1. N_O centre near the interface of Al₂SiO₅-capped GaN(0001), 0.8 Å into the amorphous Al2SiO5 from interface 1, the Ga face, (0001), of GaN against Al2SiO5, at a site bonded to 2 Al + 1 Ga: HSE06 hybrid DFT (remark: one site in one model; shallow levels aren't counted) stable charge with the Fermi level at the VBM of GaN 2 e, stable charge with the Fermi level at the CBM of GaN -1 e
2. non-crystalline Ga₂O₃, one Kr atom, at one cell's bottleneck, in a ring of 6 Ga and 6 O atoms, centred 1.23 Å from the nearest atom of the undisturbed glass, closest contact Kr to O 2.53 Å: r2SCAN+rVV10 (remark: not checked against measurements; a learned potential made the glass; bonds of the glass change; a lower path may be missing) barrier to permeation (highest point of the easiest path through the glass, relative to the free gas) 5.53 eV, barrier to diffusion (highest point of the easiest path through the glass, relative to the lowest site) 4.05 eV, zero-point correction to the barrier to permeation 0.02 eV